DFT results

cuprite (Cu₂O), Na–vacancy complex (NaCu–VCu), charge -1, atom: Cu with 2 O at 1.83 to 1.86 Å, 2.9 Å from the defect
functional: r2SCAN
Cu Bader charge q (ground state): 0.53 e
Bader charge difference Δq of Cu (defective minus pristine crystal): -0.02 e

pristine copper (100) substrate, surface Cu atom (bonded to 8 Cu, and to C of the adsorbate; 0.1 Å above the adsorbate-free surface's top heavy atom; one of 3 alike) beside intact adsorbed Ru(EtCp)2, adsorbed at an areal density of 0.99/nm²
functional: r2SCAN on r2SCAN+rVV10 geometries
remark: partly dissociated, with a bond stretched by over 18%
ground-state q_Bader(Cu): 0.13 e
Bader charge of Cu with the core hole (hole charge included): 0.61 e
CLS_max − CLS_min for Cu 2p3/2 over like atoms (initial state): 0.18 eV